r²SCAN gives K-for-Nb substitution in amorphous NbN (mean across local environments, one per site) (remark: not checked against measurements; a learned potential made the glass; only 1 site gave a value; sites were chosen for an easy hop of the host's atom) a barrier to hop into a neighbouring Nb vacancy of 0.56 eV and an activation energy of the vacancy hop relative to Nb's own (barrier difference less binding) of -1.84 eV.